Computed values

reaction Ni(CH2CHCH2)(Cp)* → Ni(cyclo[CCHCHCHCH])(CH2CHCH2)* + H* on Si-terminated NiSi2(111) precovered with 5.2 I per nm², 1.15 nm² surface supercell | optB88-vdW//rev-vdW-DF2 (remark: the same calculation in rev-vdW-DF2 missed its lab check on clean surfaces' barriers; the surface itself rearranges; DFT didn't follow the whole path) | activation energy from the adsorbed reactant 2.25 eV | transition-state level on the energy profile, with the gas-phase reactant as zero 1.06 eV
N dangling bond (backed by three Ga) with added H near the interface of Al2SiO5 on GaN(0001), 1.2 Å into the GaN from its (000-1) nitrogen-face interface with Al2SiO5 (interface 2) | r2SCAN (remark: one site in one model; a lower structure may be missing; not checked against measurements) | passivation energy referenced to molecular H2 (negative = exothermic, EF at mid-gap of GaN) -2.41 eV